DFT results

Q: What does HSE06 hybrid DFT give for Be_B in hexagonal boron nitride (at the measured lattice, charge 0, spin 1/2, about C2v symmetry, nucleus: N with 2 B at 1.41 Å and 1 Be at 1.54 Å, 2.69 Å from the atom with the most spin, mean of 2 alike)?
A: The ¹⁴N isotropic hyperfine coupling constant is 1.68 MHz, the nitrogen-14 anisotropic hyperfine parameter (A∥ − a)/2 is 2.71 MHz, the quadrupolar coupling constant C_Q for nitrogen-14 is -2.25 MHz, the η_EFG is 0.52, the site spin magnetisation (Voronoi-cell integration) is 0.054 electrons and the N_s↑ − N_s↓ in the atom's PAW sphere is 0.001 electrons.

Task: estimate the HSE06 hybrid DFT result for Tc_Al in aluminium nitride (charge -2, spin 2, about Cs symmetry, nucleus: N with 4 Al at 1.87 to 1.91 Å, 3.4 Å from the atom with the most spin, mean of 2 alike).
Answer: ¹⁴N isotropic hyperfine coupling constant 2.66 MHz, nitrogen-14 anisotropic hyperfine parameter (A∥ − a)/2 0.37 MHz, quadrupolar coupling constant C_Q for nitrogen-14 -0.06 MHz, site spin magnetisation (Voronoi-cell integration) 0.033 electrons, N_s↑ − N_s↓ in the atom's PAW sphere 0.004 electrons and integrated p spin density inside the atomic PAW sphere 0.014 electrons